First-principles data

Task: estimate the r2SCAN+rVV10 result for an excess electron self-trapped as a small polaron in P₆Rb₄Se₁₈Th₂ [P1̄, no. 2] (remark: the carrier may be free).
Answer: self-trapping energy EST 0.33 eV, depth of the level below the bottom of the conduction band 0.90 eV and lattice deformation energy 0.57 eV

Q: What does r2SCAN+rVV10 give for an excess electron self-trapped as a small polaron in HfS₂ (hafnium sulfide) [P6₃/mmc, no. 194] (remark: no self-trapped carrier was found)?
A: The self-trapping energy EST is 0.00 eV.

Task: estimate the DFT-r2SCAN result for a hole trapped by its own lattice distortion in B₂Cu₂S₃Se [C2, no. 5] (remark: no self-trapped carrier was found).
Answer: self-trapping energy EST 0.00 eV

Q: What does DFT-r2SCAN give for a self-trapped hole in tetragonal scheelite BiVO4 [I41/a] (remark: no self-trapped carrier was found)?
A: The self-trapping energy EST is 0.00 eV.

Task: estimate the DFT-r2SCAN result for a hole trapped by its own lattice distortion in LaTa₃O₉ (lanthanum tantalum oxide) [C2/m, no. 12].
Answer: self-trapping energy EST 0.82 eV, height of the level above the top of the valence band 2.02 eV and lattice deformation energy 1.20 eV

Task: estimate the DFT-r2SCAN result for a hole trapped by its own lattice distortion in CuLa₃S₇Si [P6₃, no. 173].
Answer: self-trapping energy EST 0.19 eV, height of the level above the top of the valence band 0.51 eV, lattice deformation energy 0.32 eV and hopping barrier 0.04 eV

Task: estimate the r2SCAN+rVV10 result for a self-trapped hole in stannite Cu2CdSiTe4 [I-42m] (remark: no self-trapped carrier was found).
Answer: self-trapping energy EST 0.00 eV

Q: What does r2SCAN+rVV10 give for a self-trapped electron in ilmenite-type TiSnO3 [R-3]?
A: The self-trapping energy EST is 0.37 eV, the depth of the level below the bottom of the conduction band is 1.05 eV, the lattice deformation energy is 0.68 eV and the hopping barrier is 0.16 eV.

Task: estimate the DFT-r2SCAN result for an excess electron self-trapped as a small polaron in Y₄Ga₂O₉ (yttrium gallium oxide) [P2₁/c, no. 14].
Answer: self-trapping energy EST 0.65 eV, depth of the level below the bottom of the conduction band 2.39 eV, lattice deformation energy 1.74 eV and hopping barrier 0.65 eV

Q: What does DFT-r2SCAN give for an excess electron self-trapped as a small polaron in InGa₃N₄ (indium gallium nitride) [Cm, no. 8] (remark: no self-trapped carrier was found)?
A: The self-trapping energy EST is 0.00 eV.

Task: estimate the r2SCAN+rVV10 result for an excess electron self-trapped as a small polaron in Au₂O₁₀Se₃ [Cmc2₁, no. 36] (remark: no self-trapped carrier was found).
Answer: self-trapping energy EST 0.00 eV

Task: estimate the DFT-r2SCAN result for an excess electron self-trapped as a small polaron in TiFeRuSi (titanium iron ruthenium silicide) [F4̄3m, no. 216] (remark: no self-trapped carrier was found).
Answer: self-trapping energy EST 0.00 eV